Relaxed structures from a DFT study of the reaction N-H* + Y(MeCp)3 → N-Y(MeCp)2* + MeCpH (first ligand exchange) on β-Si3N4(0001) with 6.0 NH2 and 6.0 NH per nm²

They can include metastable forms, forms that only their symmetry keeps from distorting, and reference structures, such as a clean host or a free molecule. Many lattices were held, and may come from another functional. Learned potentials proposed many of the starting structures, and made any amorphous part.

A slab (12 C, 58 H, 69 N, 45 Si and 1 Y atoms), relaxed in r2SCAN+rVV10 with the first 60 atoms held:
185
Lattice="13.1581 0 0 -6.5791 11.3953 0 0 0 27.5" pbc="T T F"
H 10.907 0.976 6
H 6.859 1.361 6
H 1.971 1.461 6
H 4.328 4.775 6
H 0.28 5.159 6
H 8.55 5.26 6
H -2.251 8.573 6
H 6.859 8.958 6
H 1.971 9.058 6
H 4.546 1.866 6.36
H -0.657 2.727 6.36
H 9.268 3.005 6.359
H -2.033 5.664 6.36
H 5.922 6.525 6.36
H 2.69 6.803 6.359
H 4.546 9.463 6.36
H -0.657 10.323 6.36
H -3.89 10.602 6.359
N 8.772 0 7.197
Si 10.487 0.212 7.197
Si 7.731 1.378 7.197
Si 1.52 2.207 7.197
N -0.203 2.392 7.197
N 4.609 2.426 7.197
N 8.752 2.779 7.197
N 2.193 3.798 7.197
Si 3.908 4.011 7.197
Si 1.152 5.177 7.197
Si 8.099 6.006 7.197
N -1.97 6.225 7.197
N 6.376 6.19 7.197
N 2.173 6.577 7.197
N -4.386 7.597 7.197
Si -2.672 7.809 7.197
Si 7.731 8.975 7.197
Si 1.52 9.804 7.197
N -0.203 9.989 7.197
N 4.609 10.023 7.197
N -4.406 10.375 7.197
N 4.386 0 8.649
N 10.985 1.02 8.649
N 1.97 1.372 8.649
N 6.782 1.406 8.649
Si 5.059 1.591 8.649
Si -1.152 2.42 8.649
Si 9.251 3.586 8.649
N -2.193 3.798 8.649
N 4.406 4.818 8.649
N 0.203 5.205 8.649
N 8.549 5.171 8.649
Si -1.52 5.39 8.649
Si 5.427 6.218 8.649
Si 2.672 7.384 8.649
N 4.386 7.597 8.649
N -2.173 8.617 8.649
N 1.97 8.969 8.649
N 6.782 9.003 8.649
Si 5.059 9.188 8.649
Si -1.152 10.017 8.649
Si -3.908 11.183 8.649
Si 10.492 0.198 10.1
Si 7.739 1.387 10.101
Si 1.506 2.207 10.101
N -0.218 2.39 10.09
N 4.614 2.412 10.091
N 8.759 2.791 10.092
N 2.193 3.8 10.135
Si 3.914 3.998 10.1
Si 1.16 5.192 10.098
Si 8.085 6.007 10.101
N -1.964 6.212 10.092
N 6.36 6.192 10.094
N 2.181 6.594 10.096
N -4.387 7.598 10.138
Si -2.664 7.799 10.103
Si 7.735 8.987 10.103
Si 1.507 9.799 10.118
N -0.218 9.986 10.096
N 4.615 10.007 10.095
N -4.401 10.387 10.093
N 2.193 11.393 10.137
Si 5.072 1.577 11.545
Si -1.163 2.405 11.549
N 0.213 5.223 11.547
N 10.995 0.997 11.551
N 1.954 1.37 11.551
N 6.792 1.423 11.552
Si 9.247 3.6 11.551
N -2.192 3.796 11.641
N 4.418 4.797 11.555
N 8.529 5.173 11.555
Si -1.508 5.383 11.551
Si 5.415 6.21 11.554
Si 2.658 7.407 11.56
N -2.164 8.598 11.559
N 1.941 8.976 11.587
N 6.79 9.02 11.559
Si 5.067 9.185 11.559
Si -1.155 10.004 11.561
Si -3.91 11.193 11.553
N -2.194 11.388 11.639
N 4.38 7.596 11.653
N -0.147 2.432 12.92
N 4.532 2.43 12.92
N 8.763 2.72 12.931
N -2.033 6.244 12.931
N 6.424 6.232 12.933
N 2.189 6.493 12.934
N -0.16 10.038 12.947
N 4.547 10.049 12.942
N -4.401 10.319 12.939
Si 10.469 0.235 13.019
Si 7.721 1.365 13.015
Si 1.541 2.203 13.012
Si 3.901 4.011 13.009
Si 1.139 5.141 13.006
Si 8.118 6.009 13.016
Si -2.681 7.823 13.019
Si 7.722 8.96 13.018
Si 1.533 9.795 13.096
N 8.769 0.007 13.205
N 2.198 3.792 13.188
N -4.387 7.6 13.19
H 4.092 1.796 13.59
H 9.539 2.655 13.593
H -0.473 3.14 13.583
H -2.469 5.609 13.602
H 2.974 6.416 13.582
H 6.087 6.914 13.613
H 4.117 9.414 13.616
H -3.638 10.268 13.616
H -0.515 10.709 13.629
H 1.774 7.947 14.278
N 10.958 1.175 14.373
N 2.093 1.371 14.423
N 6.682 1.366 14.397
H 11.931 1.434 14.449
H 5.971 2.088 14.381
N 4.402 4.886 14.416
N 0.093 5.041 14.372
N 8.672 5.168 14.42
N -2.219 8.715 14.429
N 6.71 8.904 14.429
H 1.783 0.416 14.547
H 8.384 4.204 14.527
H 5.392 5.098 14.455
H -0.596 5.772 14.487
H -1.23 8.911 14.534
N 1.963 8.93 14.518
H 6.058 9.674 14.522
H 0.527 4.783 15.247
H 10.525 1.012 15.266
H 7.153 1.356 15.291
H 2.001 1.906 15.277
H 4.087 4.47 15.285
H 8.581 5.685 15.285
H -2.623 8.367 15.289
H 7.234 8.764 15.285
H 2.387 5.813 15.563
H 8.727 0.382 15.723
H -0.519 11.022 16.416
C 2.272 6.2 16.563
C 8.879 0 16.724
Y 2.313 8.806 16.688
H 0.07 6.48 16.773
H 4.525 11.18 16.833
C 1.064 6.564 17.196
H 4.388 6.319 17.261
C 3.55 11.031 17.284
C -0.202 11.19 17.45
C 3.334 6.49 17.457
C 1.276 11.012 17.628
H 6.068 0.815 17.708
H -0.76 10.512 18.101
C 1.383 7.067 18.483
C 3.307 10.428 18.538
C 2.786 7.004 18.658
C 1.91 10.419 18.749
H 0.673 7.403 19.23
H 4.059 10.059 19.223
H 1.399 10.03 19.622
H 4.575 7.571 19.714
C 3.533 7.311 19.916
H 3.078 8.137 20.469
H 3.539 6.441 20.582
